Simulation summary

Crystal	Symmetry	System	Method	Remark	Result
TiSn2PtSe8	P3m1	In incorporated on the Sn sublattice (In_Sn) (site 1 of 2), 1 in 6	rVV10	-	substitution energy 0.15 eV
4H-NbSe2	P-6m2	Cd substituting for Nb (site 3 of 3), 1 in 12	r²SCAN+D3(BJ)	-	density of states within about 0.4 eV of the Fermi level 0.659 states/eV per atom
Ga5AlN3As3	P31m	-	PBEsol	-	formation energy -0.18 eV/atom
YAuBi2	P4/nmm	(100) surface, 9.2 Å film	PBEsol	doubtful	density of states within about 0.2 eV of the Fermi level 0.537 states/eV per atom
MgZnPb4Sn4Te10	Pm	-	PBEsol	-	density 7.151 g/cm³; mean distance to the nearest neighbour 2.995 Å; lattice constant a 7.622 Å; lattice constant b 4.469 Å; lattice constant c 18.32 Å; β of the conventional cell 96.73 °
MoSi2-type Au2Al	-	-	r2SCAN	-	lattice constant a 3.336 Å; lattice constant c 8.829 Å
V3Ru4Zn	R-3m	-	r2SCAN	-	volume 13.3 Å³/atom
Ti3WAl2C2	P3m1	neutral antisite Al on the C sublattice (Al_C) (next to 6 Ti), 32-atom cell	mBEEF	-	density of states within about 0.4 eV of the Fermi level 0.440 states/eV per atom
Ca3MnGa3Ge2	P-62m	(10-10) surface, 18.1 Å film	HISS	-	work function 2.95 eV
W3Ru	Pm-3n	Zr substituting for W, 1 in 24	LDA	-	density of states within about 0.4 eV of the Fermi level 0.961 states/eV per atom
Ti2Ta2Ru3Cu	R3m	Ni substituting for Cu, 1 in 4	HSEsol	-	density of states within about 0.4 eV of the Fermi level 0.359 states/eV per atom
B2 ZrCo	Pm-3m	neutral Co vacancy, 32-atom cell	r2SCAN	not the ground state	density of states within about 0.4 eV of the Fermi level 0.622 states/eV per atom; spin polarisation near the Fermi level 53.83 %; net spin moment of the cell 13.66 μB; largest spin moment on one atom 1.521 μB